m-HfO2, Ti_Hf–Ba_Hf complex, charge -1, spin 1/2, about C1 symmetry, nucleus: O with 1 O at 2.04 Å and 3 Hf at 2.11 to 2.23 Å, with the most spin
functional: r2SCAN on HSE06 geometries
remark: this charge is never the stable one; in a test radical the isotropic part was over 25% off the all-electron value
isotropic hyperfine interaction with the oxygen-17 nucleus: -104 MHz
anisotropic ¹⁷O hyperfine coupling constant b (A∥ = a + 2b): -92.8 MHz

corundum (Al2O3), Pd_Al defect, charge -1, spin 1, about C3 symmetry, nucleus: O with 4 Al at 1.85 to 1.99 Å, 4.77 Å from the atom with the most spin, mean of 3 alike
functional: HSE
isotropic hyperfine interaction with the oxygen-17 nucleus: -1.25 MHz
anisotropic ¹⁷O hyperfine coupling constant b (A∥ = a + 2b): -0.46 MHz
e²qQ/h for ¹⁷O: 2.78 MHz
asymmetry parameter η: 0.45
spin-up minus spin-down electron count in the atom's Voronoi cell: 0.005 electrons
PAW-sphere p spin population of the atom: 0.003 electrons

monoclinic ZrO2 (P21/c), Y_Zr defect, charge 0, spin 1/2, about C1 symmetry, nucleus: O with 2 Zr at 2.17 to 2.19 Å and 1 Y at 2.37 Å, with the most spin
functional: DD-PBE0 on HSE06 geometries
remark: a lower, rearranged state exists
isotropic hyperfine interaction with the oxygen-17 nucleus: -38.9 MHz
anisotropic ¹⁷O hyperfine coupling constant b (A∥ = a + 2b): -117 MHz
e²qQ/h for ¹⁷O: -14.2 MHz
spin-up minus spin-down electron count in the atom's Voronoi cell: 0.793 electrons

ordered Hf0.5Zr0.5O2 (Pc), Sb_Hf defect, polar orthorhombic phase, Hf and Zr in alternate (001) planes, charge 0, spin 1/2, about C1 symmetry, nucleus: O with 1 Hf at 2.06 Å and 2 Zr at 2.06 to 2.18 Å, 2.59 Å from the atom with the most spin
functional: HSE
remark: this charge is never the stable one
isotropic hyperfine interaction with the oxygen-17 nucleus: -32.6 MHz
anisotropic ¹⁷O hyperfine coupling constant b (A∥ = a + 2b): -5.39 MHz
e²qQ/h for ¹⁷O: -1.28 MHz
asymmetry parameter η: 0.43
spin-up minus spin-down electron count in the atom's Voronoi cell: 0.046 electrons
site-projected net spin of s character (PAW sphere): 0.004 electrons